{"compound": "Cs2HfCl6", "space_group": "Fm-3m", "method": "r2SCAN", "cell volume per atom [Å³/atom]": 32.1}
{"compound": "niobium nickel silicide Nb2NiSi2", "space_group": "Immm", "method": "HSE06", "cell volume per atom [Å³/atom]": 14.0}
{"compound": "tantalum molybdenum silicide Ta3MoSi2", "space_group": "Fmm2", "method": "r2SCAN", "near-Fermi-level density of states (DOS, window half-width ≈ 0.2 eV) [states/eV per atom]": 0.727, "polarization-averaged intraband plasma energy [eV]": 3.806, "orientation-averaged ρλ product [10⁻¹⁶ Ω m²]": 12.98}
{"compound": "Mg3S2Te4Zn3", "space_group": "P1", "method": "LDA", "remark": "doubtful", "reciprocal of the direction-averaged inverse hole effective mass [mₑ]": 0.604}
{"compound": "Mg3ZnO4", "space_group": "R-3m", "system": "-1.6% uniaxial strain along [1-100]", "method": "r2SCAN", "direction-averaged lattice contribution to the thermal conductivity at 300 K [W m-1 K-1]": 13.58, "κL perpendicular to c at 300 K [W m-1 K-1]": 16.99, "c-axis κ_lat at 300 K [W m-1 K-1]": 6.770, "mean κ_lat of the monoisotopic crystal at T = 300 K [W m-1 K-1]": 14.29}
{"compound": "NS", "space_group": "P2_1/c", "system": "at 1.5 GPa", "method": "HSE06+D3", "D_calc [g cm⁻³]": 2.362, "average nearest-neighbor distance [Å]": 1.622, "minimum distance from S to its nearest neighbors [Å]": 1.622, "maximum distance from S to its first-shell neighbors [Å]": 1.627, "volume change [%]": -11.11, "lab value": "NS (P21/c) at ambient pressure: density = 2.22 g/cm³"}
{"compound": "CaScCuTe3", "space_group": "Cmcm", "method": "HSE06", "calculated direct band gap [eV]": 1.183}
{"compound": "ZrIr2Li", "space_group": "P4/mmm", "method": "LDA", "cell volume per atom [Å³/atom]": 14.5}